First-principles data

## Be₃HgTe₄ in P4̄3m
GFN1-xTB (tight binding) results
remark: without LO-TO splitting
highest Γ-point phonon frequency: 621 cm⁻¹